Task: estimate the PBEsol result for LaIrAs$_{2}$ in R$\bar{3}$m.
Answer: near-Fermi-level density of states (DOS, window half-width ≈ 0.2 eV) 0.066 states/eV per atom, arithmetic mean of the Voigt and Reuss shear moduli 64.99 GPa, isotropic Young's modulus in the Voigt–Reuss–Hill (VRH) scheme 166.5 GPa, elastic stiffness coefficient c$_{11}$ 253.2 GPa, elastic stiffness coefficient c$_{12}$ 87.92 GPa and elastic stiffness coefficient c$_{13}$ 85.92 GPa

Task: estimate the TM result for TiMo2SiC4 in P3m1.
Answer: near-Fermi-level density of states (DOS, window half-width ≈ 0.2 eV) 0.464 states/eV per atom

Q: What does SOGGA give for MgZrGa$_{2}$ in P4/mmm?
A: The near-Fermi-level density of states (DOS, window half-width ≈ 0.2 eV) is 0.294 states/eV per atom, the Fermi velocity averaged over the Fermi surface is 7.406 10⁵ m/s, the arithmetic mean of the Voigt and Reuss shear moduli is 67.52 GPa, the isotropic Young's modulus in the Voigt–Reuss–Hill (VRH) scheme is 164.1 GPa, the elastic stiffness coefficient c$_{11}$ is 171.8 GPa and the elastic stiffness coefficient c$_{12}$ is 42.50 GPa.

Q: What does r2SCAN give for Ba$_{2}$SrY in Cmmm?
A: The near-Fermi-level density of states (DOS, window half-width ≈ 0.2 eV) is 1.244 states/eV per atom, the Fermi velocity averaged over the Fermi surface is 2.381 10⁵ m/s, the ħω_p (directional average) is 2.146 eV and the direction-averaged resistivity scaling figure of merit (ρ$_{0λ}$) is 32.83 10⁻¹⁶ Ω m².